a mean-field microkinetic model on r²SCAN+rVV10//rev-vdW-DF2 (worse than guessing on published processes) run on thermal Mo ALD on Mo(321) from cyclopentadienylmolybdenum dicarbonyl nitrosyl followed by H2, doses: 10 Pa for 2 s then 100 Pa for 10 s, with 5 s purges (remark: this model missed its lab check; every site acts as a step edge in the model; the model has no sink for the precursor's carbon, so any that stays limits growth; saturation is unsure, as dense layers rebuild the surface; no growth of Mo, with solid MoC favoured; that may be false, as this functional puts deposition too far uphill; not yet steady) finished: net Mo growth per cycle (300 °C) = 0.017 atoms/nm²
a mean-field microkinetic model on r²SCAN+rVV10//rev-vdW-DF2 (worse than guessing on published processes) run on Mo3Si growth on the Si-terminated Mo3Si(110) surface by thermal ALD with sequential pulses of Mo(N(CH3)2)4 and then SiH4, doses: 10 Pa for 2 s then 100 Pa for 10 s, with 5 s purges (remark: this model missed its lab check; growth from the precursor alone may be false; the model has no sink for the precursor's carbon, so any that stays limits growth; saturation is unsure, as dense layers rebuild the surface; no growth of Mo3Si, with solid C favoured; that may be false, as this functional puts deposition too far uphill; not yet steady) finished: net Mo growth per cycle (100 °C) = 0.066 atoms/nm², net Si growth per cycle (100 °C) = 0.13 atoms/nm²
a mean-field microkinetic model on RPBE//rev-vdW-DF2 (worse than guessing on published processes) run on thermal ALD of MoSi2 on Si-terminated tetragonal MoSi2(112) from MoBr4, then Si2H6, doses: 10 Pa for 2 s then 100 Pa for 10 s, with 5 s purges (remark: this model missed its lab check; growth from the precursor alone may be false; some by-products' volatility is assumed; saturation is unsure, as dense layers rebuild the surface; no growth of MoSi2; that may be false, as this functional puts deposition too far uphill; not yet steady) finished: net Mo growth per cycle (100 °C) = 0.00 atoms/nm², net Si growth per cycle (100 °C) = -0.0054 atoms/nm²